{"formula": "SbAs", "sg": "R3m", "xc": "SCAN", "ΔHf [eV per atom]": 0.0}
{"formula": "rocksalt lanthanum monosulfide", "sg": "Fm3̄m, cubic", "xc": "PET-OMat (a learned potential that was trained on PBE), at its own relaxed structure and not DFT's", "ΔHf [eV per atom]": -2.2, "measured": "formation enthalpy -456 kJ/mol (298 K)"}